Computed values

At the SevenNet-0 (machine-learned potential) level, orthorhombic NbPSe (Immm) shows a lowest Γ-point phonon frequency excluding acoustic modes (imaginary reported as negative) of 78.36 1/cm.
According to DFT-PBEsol, KHI2 (C2/c) has a lowest Γ-point phonon frequency excluding acoustic modes (imaginary reported as negative) of 14.45 1/cm, an average high-frequency dielectric constant of 3.301 and a zero-frequency electronic refractive index (directional average) of 1.817.
According to DFT-r2SCAN, trigonal Hf₂P₂Se (P3̄m1) has a formation energy of -0.93 eV atom⁻¹.
According to DFT-r2SCAN, tetragonal GaPt₈ (I4/mmm) has a calculated density of 19.90 g/cc, a ⟨dNN⟩ of 2.728 Å, a lattice constant a of 8.309 Å, a unit-cell parameter c of 3.942 Å and an average of the 12 shortest interatomic distances from the Pt site of 2.779 Å.
According to SCAN+rVV10, CoNbO3 (R-3) (remark: not the ground state) has a magnetization M of 0.40 Bohr magnetons per atom.
According to optB88-vdW, tetragonal CHfInTi₂ (P4/mmm) has a density of states N(E) averaged over approximately EF ± 0.2 eV of 0.772 states/eV per atom.
At the DFT-PBEsol level, tetragonal AgTiZr (I4mm) shows a formation energy of -0.09 eV atom⁻¹.
According to PET-MAD-S 1.6 (machine-learned potential), trigonal BiCsF₆Pb (P312) has a formation energy of -2.62 eV atom⁻¹.